Calculated properties

r2SCAN+rVV10 predicts that a surface Ru atom (bonded to 9 Ru, and to S of the adsorbate; 0.1 Å above the adsorbate-free surface's top heavy atom) beside intact adsorbed COS on bare Ru(0001) (coverage 0.99 per nm²) (remark: at best metastable, as a reacted form is lower) has a shortest bond length Ru-Ru of 2.62 Å, a longest bond length Ru-Ru of 2.73 Å and a bond length Ru-S (to the adsorbate) of 2.41 Å.